Computed values

Within HSE06 on r²SCAN+rVV10 geometries, polar orthorhombic (Pca21) ZrO2 with Ti on 12.5% of the cation sites (clamped to the polar phase's (001) plane at +2% biaxial strain, in its own lowest orientation, one quasi-random Zr28Ti4O64 cell) (remark: not checked against measurements) is found to have an energy relative to the polar Pca21 film of -11.9 meV per formula unit.
cation-deficient wurtzite Zn0.67Mg0.33O with 4.17% of cation sites vacant to compensate Ge on 4.17% of cation sites (σ = 0, single SQS configuration, Zn28Mg16Ge2O48) was studied in PBEsol (remark: not checked against measurements), where its longitudinal sound speed along c at open circuit equals 6.17 km/s.
Within r²SCAN ΔSCF, a hydroxyl's O at an O vacancy holding two H (charge +2) in amorphous In-Ga-Zn-O (In:Ga:Zn = 3:2:1) (remark: a learned potential made the glass) is found to have a scatter (1σ) of the core-level O 1s binding-energy shift (over 8 sites) of 0.33 eV.
HCHO(ads) → CH2(ads) + O(ads) on Rh(111) at a CH2CHCH2 precoverage of 3.0 nm⁻² (1.01 nm² of surface per periodic cell) was studied in RPBE//rev-vdW-DF2 (remark: not checked against measurements), where its reaction energy (each species adsorbed separately) equals 0.00 eV.
The removal of one surface atom as IrO2(g) on O-adsorbed Ir(100) (θ = 6.8 O/nm², initially adsorbate-free surface) (simulation cell with a 1.18 nm² cross-section parallel to the surface) was studied in r²SCAN+rVV10 (remark: not checked against measurements; an upper bound), where its removal energy (at the easiest site found, with any ligands taken from the surface) equals 6.97 eV.
An Y_{La} center in A-La2O3 (charge -1, spin 1/2, about Cs symmetry, nucleus: La with 7 O at 2.31 to 2.76 Å, 3.95 Å from the atom with the most spin, mean of 2 alike) was studied in HSE06 (remark: hardly checked against measurements for such a metal; the defect's images may have set the spin's place; the orbital term is left out, and may be large; the isotropic part lacks core polarization), where its principal ¹³⁹La hyperfine value (smallest in size) equals 15.1 MHz, its principal ¹³⁹La hyperfine value (middle in size) equals 15.6 MHz and its principal ¹³⁹La hyperfine value (largest in size) equals 16.3 MHz.
Within HSE06 on r²SCAN geometries, an O atom (bonded to 2 In, 1 Ga and 1 Zn; 3.72 Å from the defect) at an O vacancy (charge +2; the missing O was bonded to 2 In and 2 Zn; nearest metals In at 2.3 Å, In at 2.5 Å, Zn at 2.5 Å, Zn at 2.7 Å and Zn at 2.8 Å) in amorphous In-Ga-Zn-O (In:Ga:Zn = 5:1:3) (remark: such values missed their lab check; a learned potential made the glass; includes a lasting rearrangement of the glass; the sign means little, as η is near 1) is found to have a quadrupole coupling C_Q of ¹⁷O of -1.19 MHz.
Within HSE06-D3(BJ)//r²SCAN+rVV10, the ligand transfer F* + AlCl(CH3)2 → Cl* + AlF(CH3)2, which hands Cl to a top Zn atom (originally bonded to 4 F and 1 O; already with 1 Cl in place of as many F) on fluorinated wurtzite ZnO(10-10), with 11.9 F per nm² (1.34 nm² cell) (remark: r2SCAN+rVV10 missed its lab check on barriers; a higher saddle may lie on the way; a lower path may exist; a more strongly bound state lies off this path; the surface is metastable, as it has a lower form) is found to have an overall barrier (largest rise from any state to a later one, desorption included) of 1.61 eV.